Task: estimate the rev-vdW-DF2 result for a sheet of scacchite (MnCl2) (R-3m) (2 layers) (remark: not the ground state).
Answer: electron affinity χ 4.93 eV